Computed values

compound, space group, functional, bulk modulus [GPa]
ordered AuIn0.5Ga0.5Te2, I-4, DFT-r2SCAN, 22
ordered Ge0.125Si0.875C, P-4m2, DFT-r2SCAN, 223
ScTiCuAl4Si, Pmm2, DFT-PBEsol, 111
MgNi2V2O8, Cmce, DFT-r2SCAN, 137
γ-Bi2MoO6, -, DFT-r2SCAN, 46
NaLaCo4P4, P4/mmm, DFT-r2SCAN, 104
La2Ta3O8S2, Pnnm, DFT-r2SCAN, 149
InBr3, Fddd, DFT-r2SCAN, 13
K2NiF4-type Ba2RuO4, I4/mmm, DFT-r2SCAN, 120
BaPbV2O7, Pc, r2SCAN+rVV10, 47
Cu2ZnNiO4, C2/m, r2SCAN+U, 170
orthorhombic MgGeN2, -, DFT-r2SCAN, 162